At the PBEsol ΔSCF on r2SCAN+rVV10 geometries level, a surface Hf atom (bonded to 6 O, and to Br of the adsorbate; 1.9 Å below the adsorbate-free surface's top heavy atom) beside intact adsorbed HBr on OH-terminated m-HfO₂(1̄11) (terminal OH: 2.3 nm⁻², bridging OH: 2.3 nm⁻²) (surface coverage 0.76 nm⁻²) (remark: its lab check passed, but had no case like this; its calibration, in a metal, may not carry over; at best metastable, as a reacted form is lower; less sure for a transition metal in a compound) shows a core-level Hf 4f7/2 binding energy (from the vacuum level of the adsorbate-free surface, calibrated to one measured line) of 21.16 eV.